DFT results

La2RuIr3Ge4 (P-4m2); r2SCAN meta-GGA; enthalpy of formation: -0.8 eV/atom
intermetallic Sc₅Zr₄Ag (P4/mmm); r2SCAN meta-GGA; enthalpy of formation: 0.0 eV/atom
C₁₃H₈F₂O (C2/c); r2SCAN+rVV10; enthalpy of formation: -0.2 eV/atom
Ti₂VO₂(PO₄)₂ (P2₁/c); r2SCAN+U; enthalpy of formation: -2.8 eV/atom
Gd₆MnSi₂S₁₄ (P3); r2SCAN meta-GGA; enthalpy of formation: -1.9 eV/atom
Ba₃La₃YSe₈ (barium lanthanum yttrium selenide) (R3̄m); r2SCAN+rVV10; enthalpy of formation: -2.3 eV/atom
FrAgThS₃ (francium silver thorium sulfide) (Cmcm); r2SCAN+rVV10; enthalpy of formation: -1.6 eV/atom
HfNbAs (Pnma); r2SCAN meta-GGA; enthalpy of formation: -0.9 eV/atom
Mn₃B₂ (manganese boride) (P4/mbm); r2SCAN meta-GGA; enthalpy of formation: -0.3 eV/atom
intermetallic Nb₂IrZn (Pmmm); r2SCAN meta-GGA; enthalpy of formation: -0.4 eV/atom
Cu₃NpBr₈ (copper neptunium bromide) (R3̄m); r2SCAN+rVV10; enthalpy of formation: -0.9 eV/atom
K₅(CN₂)₃ (Im3̄m); r2SCAN meta-GGA; enthalpy of formation: -0.5 eV/atom
BaSr(SO3)2 (C2/c); r2SCAN meta-GGA; enthalpy of formation: -2.3 eV/atom
C₁₅H₁₂Br₂N₂ (P1̄); r2SCAN+rVV10; enthalpy of formation: 0.0 eV/atom
Tm₂Te₅O₁₃ (P1̄); r2SCAN+rVV10; enthalpy of formation: -1.9 eV/atom
intermetallic Mg₄RhZn (I4/mcm); r2SCAN meta-GGA; enthalpy of formation: -0.2 eV/atom
TaVIr2 (P4/mmm); r2SCAN meta-GGA; enthalpy of formation: -0.6 eV/atom
AgMgF₃ (silver magnesium fluoride) (R3̄); r2SCAN meta-GGA; enthalpy of formation: -2.7 eV/atom
RbAg₂TaCl₈ (rubidium silver tantalum chloride) (P1̄); r2SCAN+rVV10; enthalpy of formation: -1.4 eV/atom
PbMnH₂Cl₈ (C2/m); r2SCAN+U+rVV10; enthalpy of formation: -0.9 eV/atom
CsPu₂Cl₇ (cesium plutonium chloride) (Cmmm); r2SCAN+rVV10; enthalpy of formation: -2.5 eV/atom; vs measured: CsPu2Cl7 (phase not stated): formation enthalpy -2399.4 kJ/mol (single crystal, 298.15 K, derived from reaction data)
C₁₂H₁₈BaN₈O₁₀ (C2); r2SCAN+rVV10; enthalpy of formation: -0.5 eV/atom
PdSBr2 (P-1); r2SCAN+rVV10; enthalpy of formation: -0.3 eV/atom
C₁₄H₁₆N₆O₂ (Cc); r2SCAN+rVV10; enthalpy of formation: -0.1 eV/atom